Simulation summary

According to RPBE, the bcc W(110)/fcc Cu(111) interface with 15.1 O atoms/nm² (lower crystal first, 14:18 ratio of surface cells, max. strain 1.3%, 6° between close-packed directions of adjacent crystals) (remark: the same calculation in r2SCAN missed its lab check; an idealized interface; a small or negative work is unsure) has a separation energy per unit area at the weakest plane of 0.13 J/m2.

According to DFT-PBEsol, the Σ25 (430)[001] symmetric tilt grain boundary in bcc Mo (remark: not checked against measurements) has a work of separation into two free surfaces of 5.04 J/m2.

According to DFT-PBEsol, the Σ83 (735)[11-2] symmetric tilt grain boundary in CsCl-type RhAl (remark: not checked against measurements) has a work of separation into two free surfaces of 3.24 J/m2.

At the DFT-PBEsol level, fcc Ir Σ3 (110)/(114) [1-10] asymmetric tilt grain boundary (remark: not checked against measurements) shows a work of separation into two free surfaces of 5.45 J/m2.

At the DFT-PBEsol level, B at 3.5 atoms per nm² sandwiched between hcp Ru(0001) leads (from bottom to top, no twist between close-packed directions) (remark: the same calculation in r2SCAN missed its lab check; an idealized interface) shows a separation energy per unit area at the weakest plane of 5.67 J/m2.

At the RPBE level, the Σ35 (513)[11-2] symmetric tilt grain boundary in fcc Ag (remark: not checked against measurements) shows a work of separation into two free surfaces of 1.00 J/m2.

At the RPBE level, the C11b-phase MoSi2 bicrystal boundary of symmetric tilt type, with grain boundary plane (104) and rotation axis [010] (remark: not checked against measurements; the cut leaves faces that lie above the crystal's plain ones) shows a work of separation into two free surfaces of 3.21 J/m2.

According to DFT-r2SCAN, the Σ67 (337)[1-10] symmetric tilt grain boundary in diamond-cubic Ge (remark: not checked against measurements; a lower structure may exist; may depend on the cell's size) has a work of separation into two free surfaces of 1.68 J/m2.

According to DFT-PBEsol, the Σ5(430)/(100)[001] asymmetric tilt GB in fcc Au (remark: not checked against measurements) has a work of separation into two free surfaces of 1.88 J/m2.

According to DFT-r2SCAN, the Σ3 (111)[1-10] symmetric tilt grain boundary in rock-salt HfN (remark: not checked against measurements) has a work of separation into two free surfaces of 5.15 J/m2.

At the DFT-r2SCAN level, the Σ5 (210)[001] symmetric tilt grain boundary in bcc Fe (remark: not checked against measurements; r2SCAN probably overstates its magnetism) shows a work of separation into two free surfaces of 3.63 J/m2.

According to DFT-r2SCAN, the Σ7 (321)[-111] symmetric tilt grain boundary in CsCl-type NiAl (remark: not checked against measurements) has a work of separation into two free surfaces of 3.00 J/m2.

At the DFT-r2SCAN level, the Σ3 (110) twist grain boundary in bcc W (remark: not checked against measurements) shows a work of separation into two free surfaces of 6.17 J/m2.

At the RPBE level, the Σ57 (227)[1-10] symmetric tilt grain boundary in fcc Al (remark: not checked against measurements) shows a work of separation into two free surfaces of 1.45 J/m2.

At the RPBE level, the Σ15 (5-12)[11-2] symmetric tilt grain boundary in fcc Rh (remark: not checked against measurements) shows a work of separation into two free surfaces of 3.12 J/m2.

At the RPBE level, (11-26)/(11-26) symmetric tilt interface with common [1-100] axis between two grains of hcp Re (remark: not checked against measurements) shows a work of separation into two free surfaces of 4.84 J/m2.

According to RPBE, the D022 Al3Ti(112) / 7.3 F atoms per nm² / D022 Al3Ti(112) junction (written from bottom to top, close-packed rows parallel, upper lead a twin of the lower) (remark: the same calculation in r2SCAN missed its lab check; an idealized interface; a lower structure may exist) has a separation energy per unit area at the weakest plane of 0.93 J/m2.

At the DFT-HSE06 level, the Σ43 (335)[1-10] symmetric tilt grain boundary in diamond-cubic C (remark: not checked against measurements) shows a work of separation into two free surfaces of 8.60 J/m2.

According to RPBE, the Σ3 (44-5)/(-2-27)[1-10] ATGB in CsCl-type RuAl (remark: not checked against measurements) has a work of separation into two free surfaces of 3.91 J/m2.

According to DFT-PBEsol, the Σ3 [1-10] asymmetric tilt grain boundary joining the (110) and (114) planes in rocksalt TiC (remark: not checked against measurements; may depend on the cell's size) has a work of separation into two free surfaces of 5.09 J/m2.

At the DFT-r2SCAN level, the TaSi2/F/TaSi2 stack ((0001)-oriented C40 leads, 6.7 F atoms/nm²) (from bottom to top, no twist between close-packed directions) (remark: this method missed its lab check; an idealized interface; the parted faces rebuild) shows a separation energy per unit area at the weakest plane of 1.32 J/m2.

According to RPBE, the Σ53 (6-41)[11-2] symmetric tilt grain boundary in fcc Cu (remark: not checked against measurements; the work of separation may be too high; may not be converged; may depend on the cell's size) has a work of separation into two free surfaces of 2.19 J/m2.

At the RPBE level, the β-Sn (321) twin GB (remark: not checked against measurements; the work of separation may be too high; the cut leaves faces that lie above the crystal's plain ones; the boundary is a wide layer) shows a work of separation into two free surfaces of 0.56 J/m2.

According to RPBE, the CoSi2/S/CoSi2 stack (fluorite (111) leads, both Si-terminated, 8.2 S atoms/nm²) (bottom-up layer sequence, 0° between close-packed rows, leads aligned with one another) (remark: the same calculation in r2SCAN missed its lab check; an idealized interface) has a separation energy per unit area at the weakest plane of 0.42 J/m2.